Simulation summary

| crystal | system | functional | remark | transition-state energy relative to the separately adsorbed reactants [eV] |
|---|---|---|---|---|
| reaction hfac* + HI* → Hhfac* + I* on Ru(0001) | Hhfac: hexafluoroacetylacetone (enol), hfac: hexafluoroacetylacetonate | optB88-vdW//rev-vdW-DF2 | the same calculation in rev-vdW-DF2 missed its lab check; a lower minimum lies just before the saddle; the top lies below the separated reactants or products | -0.23 |
| reaction Mo(acac)2* + O* → Mo(acac)* + CH3C(O)2CHC(CH3)O* on Mo(110) | acac: acetylacetonate | r2SCAN+rVV10//rev-vdW-DF2 | the same calculation in rev-vdW-DF2 missed its lab check; the saddle has no imaginary mode on a rigid slab; the saddle is only one stage's, and another may be higher; DFT didn't follow the whole path | 3.09 |